{"compound": "Sc2Te3 (scandium(III) telluride)", "space_group": "Fddd", "method": "DFT-LDA", "remark": "doubtful: it includes the strain energy of another functional's geometry", "formation energy per atom [eV/atom]": -1.3}